First-principles data

LiRhSe2 (space group P-3m1) was studied in PET-OMAD-S (machine-learned potential), where its formation energy per atom equals -0.7 eV atom⁻¹.